rutile-type silica was studied in HSE06 hybrid DFT, where its total magnetic moment per atom equals 0.00 Bohr magnetons per atom.
Within HSE06 hybrid DFT, rhombohedral WMo3Te8 in #160 is found to have a computed energy gap of 1.28 eV.
Within r2SCAN+U, orthorhombic nickel tantalate in #60 is found to have a compression modulus of 172 GPa.
monoclinic Na2PbNiO4 in #12 was studied in r2SCAN+U, where its compression modulus equals 102 GPa.
Within HSE06 hybrid DFT, orthorhombic HfTi2O6 in #60 is found to have an electronic contribution to the dielectric constant of 5.15, a lowest Γ-point optical vibrational wavenumber of 66 cm⁻¹ and a highest Γ-point phonon frequency including LO–TO splitting of 846 cm⁻¹.
monoclinic BiAsO2S in #14 was studied in r2SCAN+D4, where its total magnetic moment per atom equals 0.00 Bohr magnetons per atom.
The (011) surface of Fe2CoAl in Immm was studied in r2SCAN meta-GGA, where its surface energy γ equals 2.49 J/m².
BaSrInSbO6 in P21 was studied in HSE06 hybrid DFT, where its computed energy gap equals 3.18 eV.
trigonal Ba12Hf6Zr5TiO36 in #164 was studied in r2SCAN meta-GGA, where its compression modulus equals 168 GPa.
Cu2MgSiSeS3 in Cm was studied in HSE06 hybrid DFT, where its formation enthalpy equals -0.81 eV per atom.
Within r2SCAN meta-GGA, orthorhombic Pd5Au2O8 in #71 is found to have a density ρ of 9.01 g/cm3, an energy relative to the most stable decomposition products of 13 meV/atom, an energy of cohesion of 3.76 eV per atom and a Fermi-level density of states of 0.12 per eV per atom.
TiTaC2 in P4/mmm was studied in r2SCAN, from the Fermi surface, where its mean plasma frequency equals 6.33 eV.